{"formula": "Rb2Ag2GeS4", "sg": "C2/c, no. 15", "case": "Na-for-Ag substitution (site 1 of 2), site fraction 1/8", "xc": "optB88-vdW", "theoretical widest gap in the density of states around EF [eV]": 1.988, "theoretical gap between the highest occupied and lowest unoccupied levels [eV]": 1.988}
{"formula": "CsAgCl2", "sg": "P4/nmm", "case": "(100) surface, 12.4 Å film", "xc": "mBEEF", "IP [eV]": 5.6}
{"formula": "La3Ru", "sg": "Pnma", "xc": "AM05", "average DOS within approximately ±0.4 eV of the Fermi level [states/eV per atom]": 1.148}
{"formula": "HfMoSn2Se8", "case": "Bi-for-Sn substitution in a sheet, site fraction 1/6", "xc": "r²SCAN", "remark": "doubtful: a reported test of magnetic order or of stability may not show what is said of it", "work function Φ [eV]": 5.4}
{"formula": "TiRu2Si", "case": "(110)-cut slab, with a thickness of about 15 Å", "xc": "GGA-PBEsol", "theoretical bandgap energy [eV]": 0.0}
{"formula": "TaW3Mo8", "sg": "Immm, no. 71", "case": "(001) surface, film 9.4 angstroms in thickness", "xc": "HSE", "remark": "doubtful: it includes the strain energy of another functional's geometry", "surface energy γ [J/m²]": 3.8}
{"formula": "RuFeIrSi", "sg": "F-43m, no. 216", "xc": "WC", "average DOS within approximately ±0.4 eV of the Fermi level [states/eV per atom]": 0.777, "electron spin polarization in an energy window around EF [%]": -46.45, "highest spin moment of any atom [Bohr magnetons]": 2.976}
{"formula": "W2MoCo3", "sg": "Pmm2, no. 25", "xc": "PET-OMat-S (machine-learned potential)", "V/N [Å³ per atom]": 13}